We ran r2SCAN+rVV10 on 1T-PtSe$_2$ (monolayer, free-standing), defect: Li adatom (remark: not checked against measurements) and found that its E^f[D^0] with bcc Li as the Li reservoir is -0.52 eV.
We ran r2SCAN on the 180° wall between polar domains on the (10$\bar{1}$0) plane of wurtzite CuI (IDB* boundary on {10-10}, -3% equibiaxial strain ⊥ c) (remark: not checked against measurements; sensitive to the k-mesh; a lower form on the path isn't counted) and found that its σ$_{DW}$ is -66.7 mJ/m².
We ran LAK on r2SCAN geometries on an O atom (bonded to 2 In and 2 Zn; 3.06 Å from the defect) at interstitial H (charge -1; as a hydroxyl; nearest metals Zn at 2.5 Å, In at 2.6 Å, In at 2.6 Å, Ga at 2.7 Å and Zn at 2.9 Å) in amorphous In-Ga-Zn oxide (In:Ga:Zn = 5:1:6) (remark: such values missed their lab check; a learned potential made the glass; it may ionize in a larger cell; metals trap two of the electrons, and in HSE06 such forms are almost never as stable as charge +1) and found that its ¹⁷O NMR quadrupolar coupling parameter C_Q is 3.72 MHz.
We ran r2SCAN+rVV10//rev-vdW-DF2 on the reaction CH3CHCH* → CH3CCH* + H* on Ru(10-11) (remark: not checked against measurements) and found that its energy change of the surface reaction, each species adsorbed on its own is -0.76 eV.
We ran r2SCAN ΔSCF on r2SCAN+rVV10 geometries on a surface O atom (bonded to H and Zr, and to Zr of the adsorbate; 0.2 Å above the adsorbate-free surface's top heavy atom) beside the adsorbed product of the step (O)2Zr(NMe2)2* + H2O → (O)2Zr(NMe2)(OH)* + HNMe2 (earlier: Zr(NMe2)4 binds at O-H and loses NMe2 as HNMe2, then the grafted group loses NMe2 as HNMe2 to another O-H) on hydroxylated monoclinic ZrO2(-111), with 4.5 bridging OH per nm² (coverage 0.75 per nm²) (remark: its lab check passed, but had no case like this; the product may have lower forms) and found that its O 1s BE (vs. E$_{vac}$ of the adsorbate-free surface, one-point calibration to experiment) is 536.14 eV, its O 1s relative binding energy (substrate line set to zero) is 1.48 eV, its initial-state component of the O 1s binding energy shift with respect to the substrate line is 0.45 eV and its final-state term of ΔE$_B$(O 1s) relative to the substrate peak is 1.03 eV.
We ran optB86b-vdW on a bilayer of α-In2Se3-type Ga2Se3 (fourfold side down) midway between AbBcA BaAcB and AbBcA CbBaC stacking (bottom-up stacking notation, uppercase anions) (remark: not checked against measurements; rough, as the gap is nearly or fully closed) and found that its electrostatic potential jump from the vacuum below to the vacuum above is -2014.1 mV.
We ran r2SCAN on HSE06 geometries on Pt on Si's site in α-quartz SiO2 (P3221) (charge 0, spin 1, about C2 symmetry, nucleus: Pt with 4 O at 1.87 to 1.89 Å, part of the defect and with the most spin) (remark: transition-metal guests' couplings missed their lab check; much of the isotropic part may be the PAW potential's error; the orbital term is left out, and may be large; in a test radical the isotropic part was over 25% off the all-electron value) and found that its isotropic ¹⁹⁵Pt hyperfine coupling constant A$_{iso}$ is -321 MHz.
When the gas-phase dissociative ionization e⁻ + SeH(OiPr) → Se(OiPr) + H⁺ + 2 e⁻ is calculated with PBE0-D3(BJ)//ωB97X-D3(BJ) (remark: not checked against measurements), the 0 K thermochemical threshold energy is 16.48 eV.
When a short-circuited CoSi$_2$(001)/ZrO$_2$(001)/CoSi$_2$(001) capacitor with a ferroelectric Pca2_1 film and Si-terminated electrodes (single-domain film of 8 cation layers, abrupt interfaces, fluorite CoSi$_2$ coherently strained to the film, cubic fluorite as the polarization reference) is calculated with TASK on r2SCAN+rVV10 geometries (remark: not checked against measurements), the E$_z$ in the film (+z along the out-of-plane polarization) is 0.1 MV/cm.
When gaseous Ga(C5Me5)Me2⁻ (doublet, rearranged, anion of: dimethyl(pentamethylcyclopentadienyl)gallium) is calculated with ωB97X-D3(BJ), the zero-point vibrational energy (ZPVE) is 7.952 eV.
When TiF$_4$ + HCl → TiClF$_3$ + HF (gas-phase protonolysis) is calculated with r2SCAN-D4//ωB97X-D3(BJ) (remark: the same calculation in ωB97M-V missed its lab check on activation energies), the enthalpy of activation at 298 K (singlet pathway, from separated reactants) is 33.3 kJ/mol.
We ran r2SCAN+rVV10 on polar o-ZrO$_2$ with 3.12% of the cations replaced by Ca and 1.56% of the O sites left vacant as compensation (biaxially strained (0%) (001) film, single Zr$_{31}$CaO$_{63}$ SQS, coherent polarization reversal, O-crossing path through Pbcm (cation planes traversed)) (remark: this method missed its lab check; real films switch at far lower fields) and found that its E$_c$,int from the path's maximum slope, forward direction is 14.8 MV/cm and its homogeneous-switching coercive field from the path's steepest slope, backward is 14.8 MV/cm.
When a surface Cu atom (bonded to 9 Cu, and to C of the adsorbate; level with the adsorbate-free surface's top heavy atom) beside the adsorbed product of the step aniline → NHPh* + H* (aniline dissociates at a bond to H) on bare Cu(111) (coverage 1.14 per nm²) is calculated with r2SCAN ΔSCF on r2SCAN+rVV10 geometries (remark: its lab check passed, but had no case like this; the product may have lower forms), the copper 2p3/2 electron binding energy below the Fermi level after calibration against a single experimental peak is 932.72 eV, the Cu 2p3/2 relative binding energy (substrate line set to zero) is -0.08 eV, the initial-state component of the Cu 2p3/2 binding energy shift with respect to the substrate line is -0.25 eV and the final-state term of ΔE$_B$(Cu 2p3/2) relative to the substrate peak is 0.17 eV.
We ran scalar-relativistic MP2 on an isolated pair of neutral N and Kr atoms (lowest electronic state found, relative to the separate atoms) (remark: not checked against measurements) and found that its interaction energy ΔE$_{int}$ at 0.125 Å is 11778.6 eV, its interaction energy ΔE$_{int}$ at 0.15 Å is 8481.6 eV, its interaction energy ΔE$_{int}$ at 0.2 Å is 4895.0 eV, its interaction energy ΔE$_{int}$ at 0.25 Å is 3158.6 eV, its interaction energy ΔE$_{int}$ at 0.3 Å is 2132.9 eV and its interaction energy ΔE$_{int}$ at 0.35 Å is 1461.6 eV.
We ran r2SCAN on an In atom (bonded to 5 O and 1 H; to 5 O without the defect; 1.95 Å from the defect) at an O vacancy holding one H (charge -1; as H on metal; the missing O was bonded to 3 In and 1 Zn; nearest metals Ga at 1.7 Å, In at 1.7 Å, In at 2.5 Å, In at 2.9 Å and Zn at 3.2 Å) in amorphous In-Ga-Zn oxide (In:Ga:Zn = 4:1:1) (remark: not checked against measurements; a learned potential made the glass; metals trap two of the electrons, and in HSE06 such forms are almost never as stable as charge +1; without the cell's charged background, about 0.2 eV higher per unit of positive charge; with the core hole its sign may differ) and found that its initial-state In 1s core-level shift (CLS) from the mean In binding energy in the defect-free film is 0.14 eV and its initial-state chemical shift of the In 1s XPS binding energy from the same atom's defect-free value is 0.22 eV.
We ran HSE06 on r2SCAN geometries on an O atom (bonded to 2 In and 1 Zn at 1.91 to 2.14 Å) in amorphous indium gallium zinc oxide with an atomic ratio of In:Ga:Zn = 2:2:1 (non-defective cell, melt-quench realization 7) (remark: such values missed their lab check; a learned potential made the glass) and found that its ¹⁷O NMR quadrupolar coupling parameter C_Q is 3.26 MHz.
We ran PBEsol on Rh_ad on fcc Rh(110) (surface reconstruction not considered) (remark: not checked against measurements) and found that its E$_f$ (relative to bulk) is 0.62 eV.
When the reactant complex of the gas-phase reaction Mo(CO)5 + Si(OH)(CH3)(OSiH3)2 → MoH(OSi(CH3)(OSiH3)2)(CO)5 (singlet; second reactant: a molecular model of a silanol beside a methyl; surface modeled: a low-k organosilicate) is calculated with ωB97X-D3(BJ), the entropy relative to the separated reactants at 298 K and 1 bar is -197.0 J/(mol K) and the Hirshfeld fragment charge (first reactant) is -0.12 e.
When the gas-phase dissociative ionization e⁻ + EtCOOH → CH3CH2CO⁺ + OH + 2 e⁻ (parent molecule: propionic acid) is calculated with CCSD(T)//ωB97X-D3(BJ), the 0 K thermochemical threshold energy is 11.38 eV.
When the gas-phase reaction Cr(CO)5(py) → Cr(CO)4(py) + CO (py: pyridine) is calculated with a collision-limit estimate on r2SCAN-D4//PBE0-D3(BJ) (remark: not checked against measurements), the log10 of the upper limit to the high-pressure-limit rate constant (s⁻¹) at 200 °C is 0.6, the log10 of the upper limit to the high-pressure-limit rate constant (s⁻¹) at 300 °C is 3.8 and the log10 of the upper limit to the high-pressure-limit rate constant (s⁻¹) at 400 °C is 6.0.
We ran r2SCAN+rVV10 on an m-HfO$_2$ (100) slab in vacuum (P21/c, 6 cation layers) (each surface carrying 1 added HCl per 27 Å²) (remark: not checked against measurements) and found that its average bond distance of surface chlorine coordinated by 1 cation is 2.44 Å, its average Bader charge of surface Cl bonded to 1 cation is -0.66 e, its average bond length of 2-fold coordinated surface O is 1.94 Å, its avg. Bader charge of surface O (CN = 2) is -1.19 e, its average bond length of 4-fold coordinated surface O is 2.20 Å and its avg. Bader charge of surface O (CN = 4) is -1.37 e.
We ran PBEsol on rescaled r2SCAN geometries on an isolated [100] wire in vacuum, 0.96 nm in diameter, of titanium mononitride (Fm$\bar{3}$m, no. 225) (32 atoms/cell, cell formula Ti$_{16}$N$_{16}$) (remark: its moments gain little, and may vanish with more k-points) and found that its max. site magnetic moment is 0.10 μ_B, its lowest signed atom-resolved magnetic moment (positive along the largest moment) is 0.00 μ_B and its summed site magnetic moments Σm_i per 32-atom cell is 0.54 μ_B.
When N on O's site in amorphous Ga-Zn oxide (Ga:Zn = 2:1) (at an O site originally bonded to Ga at 1.83 Å, Ga at 1.94 Å, Zn at 2.09 Å) is calculated with DD-PBE0 (remark: a learned potential made the glass; not checked against measurements, and a related check on crystals missed; a single hole may be bound too weakly; one site in one model; includes a lasting rearrangement of the glass), the (+1/0) donor level below the conduction band is 2.39 eV and the (+1/0) donor level above the valence band is 2.27 eV.
When gaseous TeMe2⁻ (doublet, anion of: dimethyltellurium) is calculated with ωB97X-D3(BJ) (remark: the ion is at best metastable), the stockholder (Hirshfeld) charge on Te is -0.43 e, the least positive partial charge on a single methyl ligand from Hirshfeld population analysis is -0.37 e, the most positive Hirshfeld partial charge among the CH3 ligands is -0.20 e, the Hirshfeld atomic spin population of tellurium is 0.46, the min. Hirshfeld spin pop., single CH3 ligand is 0.05 and the highest Hirshfeld spin density on any one methyl ligand is 0.49.